| Formula | Space group | Theory | Remark | top zone-centre optical mode [cm⁻¹] |
|---|---|---|---|---|
| C15 CaAl2 | Fd-3m | PBE | without LO-TO splitting | 332 |